Within r2SCAN meta-GGA, Ba6Ge2N (P21/c, No. 14) is found to have a volume of 37.8 Å^3/atom.
Within r2SCAN meta-GGA, BaMnIrO6 (P312, No. 149) is found to have a critical temperature for antiferromagnetic order of 234 K.